Simulation summary

SOGGA gives NbWCu2Al4 (C222) (C222 order) (remark: doubtful: it includes the strain energy of another functional's geometry) an E − E(C2 ordering) of 1.626 meV atom⁻¹. vdW-DF-cx gives Ag2HgGeSe2Te2 (P1) (P1 order with 67% unlike pairs) (remark: doubtful: it includes the strain energy of another functional's geometry) an E − E(C2 ordering) of 1.060 meV atom⁻¹. SevenNet-l3i5 (machine-learned potential) predicts that monoclinic CoAlCl6 (C2/c, #15) (remark: doubtful: it includes the strain energy of another functional's geometry) has an E − E(C2 ordering) of -8.107 meV atom⁻¹. LDA predicts that Ag2Al2STe3 (P1) (P1 order with 42% unlike pairs) (remark: doubtful: it includes the strain energy of another functional's geometry) has an E − E(C2 ordering) of 7.955 meV atom⁻¹. N12-SX gives Be2Ge2PSbAs2 (P1) (P1 order with 58% unlike pairs) (remark: doubtful: it includes the strain energy of another functional's geometry) an E − E(C2 ordering) of 29.15 meV atom⁻¹. WC predicts that orthorhombic CuAgCdSiSe2Te2 (Aem2, #39) (remark: doubtful: it includes the strain energy of another functional's geometry) has an E − E(C2 ordering) of 5.261 meV atom⁻¹. PBEsol gives triclinic Zn2Ge2PAs3 (P1, #1) (P1 configuration) an E − E(C2 ordering) of 36.38 meV atom⁻¹. HSE06 gives triclinic Cu2ZnSnS2Se2 (P1, #1) (P1 ordering, 67% unlike pairs) (remark: doubtful: it includes the strain energy of another functional's geometry) an E − E(C2 ordering) of -2.149 meV atom⁻¹. HSE06 predicts that monoclinic GaAlBAs2P (P2_1, #4) has an E − E(C2 ordering) of -0.452 meV atom⁻¹. MN15 gives monoclinic Be2Si2P3As (Pm, #6) (P1 ordering, 50% unlike pairs) (remark: doubtful: it includes the strain energy of another functional's geometry) an E − E(C2 ordering) of 84.64 meV atom⁻¹. HSE03+SOC gives orthorhombic Hf3TaSiGe (Aem2, #39) (remark: doubtful: it includes the strain energy of another functional's geometry) an E − E(C2 ordering) of -2.341 meV atom⁻¹. r²SCAN predicts that triclinic Sr3PbCu2O6 (P1, #1) (Cm configuration) has an E − E(C2 ordering) of 12.40 meV atom⁻¹.